Task: estimate the r²SCAN+rVV10 with HSE06 band edges result for S on O's site in Pb(OH)Cl (C2/m) (in the growth that favours it most).
Answer: formation energy (EF = Eg/2) 1.81 eV

Task: estimate the r²SCAN+rVV10 with HSE06 band edges result for Cs vacancy in Cs2NaErCl6 (Fm-3m) (in the growth that favours it most) (remark: further charges may be stable).
Answer: formation energy (EF = Eg/2) -0.12 eV

Q: What does r²SCAN+rVV10 with HSE06 band edges give for Nd on La's site in KLaTe2 (R-3m) (in the growth that favours it most)?
A: The formation energy (EF = Eg/2) is 0.04 eV.

Task: estimate the r²SCAN with HSE06 band edges result for Y vacancy in Y2WO6 (P212121) (site 4a at 0.02 0.1 0.47, in the growth that favours it most).
Answer: formation energy (EF = Eg/2) 2.73 eV